Calculated properties

Task: estimate the Hartree-Fock result for a Ru atom occupying an Al lattice site in calcium titanate-type MgAl2O4 (1 out of 12).
Answer: total spin magnetic moment of the cell 1 Bohr magnetons and maximum spin magnetic moment on a single atom 0.788 Bohr magnetons

Task: estimate the HSE06 hybrid DFT result for a Si atom occupying a Sb lattice site in SrMn2Sb2 (#164) (1 out of 12) (remark: doubtful).
Answer: total spin magnetic moment of the cell 0.000 Bohr magnetons and maximum spin magnetic moment on a single atom 4.398 Bohr magnetons